First-principles data

Formula, Symmetry, System, Method, Unit-cell parameter a [angstrom], Length of lattice vector b [angstrom], Unit-cell parameter c [angstrom], Mean distance between the dopant and the closest atom [angstrom], Atomic volume change ΔΩ/Ω_0 [%]
Ba2TiSnO6, Pmm2, "substitutional arsenic on the oxygen site (As_O) (site 1 of 5), 1 of 24 replaced", DFT-HSE06, 4.073, 8.061, 4.269, 2.367, 4.233